| Compound | Case | Functional | Remark | Result |
|---|---|---|---|---|
| a-TiO₂ (4.1 OH/nm²) | reaction O-H* + MoO2Cl2 → O-MoO2Cl* + HCl at a full inhibitor layer of aniline (bound by aniline + OH* → C6H6N* + H2O; 2.7 per nm²), 1.46 nm² cell | r2SCAN+rVV10 | one patch of a glass that a learned potential made | Bader charge of the reacting H atom at the transition state 0.47 e; Bader charge of the reacting Mo atom at the transition state 2.57 e; Bader charge of the reacting Cl atom at the transition state -0.52 e |
| β-Si3N4(0001) with 6.0 OH and 6.0 NH per nm² | reaction O-H* + MoF6 → O-MoF5* + HF, 1.50 nm² cell | r2SCAN+rVV10 | the slab has a lower form | Bader charge of the reacting H atom at the transition state 0.68 e; Bader charge of the reacting Mo atom at the transition state 3.15 e; Bader charge of the reacting F atom at the transition state -0.73 e |
| a-Al₂O₃ (7.2 OH/nm²) | reaction OH* + Si(nBu)(OH)3 → C4H11O3Si* + H2O (Si(nBu)(OH)3 = butyltrihydroxysilane), 1.11 nm² cell | r2SCAN+rVV10 | one patch of a glass that a learned potential made; the slab has a lower form | Bader charge of the reacting H atom at the transition state 0.63 e |
| amorphous HfO2 with 6.7 OH per nm² | reaction O-H* + Hf(NMe2)4 → O-Hf(NMe2)3* + HNMe2 (Hf(NMe2)4 = tetrakis(dimethylamido)hafnium) at a full inhibitor layer of trimethoxy(propyl)silane (bound by Si(nPr)(OMe)3 + H* → SiC5H13O2* + CH4O; 2.5 per nm²), less one molecule per cell,, 1.19 nm² cell | r2SCAN+rVV10 | one patch of a glass that a learned potential made | Bader charge of the reacting H atom at the transition state 0.63 e; Bader charge of the reacting Hf atom at the transition state 2.48 e; Bader charge of the reacting N atom at the transition state -1.24 e |
| H-passivated GaN(0001̄), except at the reaction site | reaction CH3* + H* → CH4(g) (recombinative desorption) at two neighbouring top atoms (N-CH3 and N-H), H on three top atoms in four, 1.05 nm² cell | r2SCAN+rVV10 | the saddle covers only part of the step | Bader charge of the reacting H atom at the transition state 0.26 e; Bader charge of the reacting C atom at the transition state -0.12 e |
| a-SiO₂ (4.1 OH/nm²) | reaction O-H* + MoO2Br2 → O-MoO2Br* + HBr, 1.45 nm² cell | r2SCAN+rVV10 | one patch of a glass that a learned potential made; the slab has a lower form | Bader charge of the reacting H atom at the transition state 0.53 e; Bader charge of the reacting Mo atom at the transition state 2.53 e; Bader charge of the reacting Br atom at the transition state -0.61 e |
| clean (0001) facet of Ru | reaction C4H7O* + H2O → butanal + OH* at a full inhibitor layer of butanal (bound by butanal → C4H7O* + ½ H2; 3.8 per nm²), 1.57 nm² cell | r2SCAN+rVV10 | - | Bader charge of the reacting H atom at the transition state 0.34 e |
| clean (110) facet of Mo | reaction [C6H5N]H* + SiH2(NEt2)2 → [C6H5N]SiH2(NEt2)* + HNEt2 (SiH2(NEt2)2 = bis(diethylamino)silane) at a full inhibitor layer of aniline (bound by aniline → C6H6N* + ½ H2; 2.6 per nm²), 1.54 nm² cell | r2SCAN+rVV10 | an unconfirmed saddle | Bader charge of the reacting H atom at the transition state 0.46 e; Bader charge of the reacting Si atom at the transition state 2.94 e |
| bare W(110) | reaction C4H7O* + H2O → butanal + OH* at a full inhibitor layer of butanal (bound by butanal → C4H7O* + ½ H2; 4.0 per nm²), 1.48 nm² cell | r2SCAN+rVV10 | - | Bader charge of the reacting H atom at the transition state 0.47 e |
| disordered RuO₂ layer on Ru(0001), with 3.8 OH per nm² (a model of ruthenium's native oxide) | reaction O-H* + HfCl4 → O-HfCl3* + HCl, 1.57 nm² cell | r2SCAN+rVV10 | a structure isn't fully relaxed; one patch of a glass that a learned potential made | Bader charge of the reacting H atom at the transition state 0.41 e; Bader charge of the reacting Hf atom at the transition state 2.52 e; Bader charge of the reacting Cl atom at the transition state -0.39 e |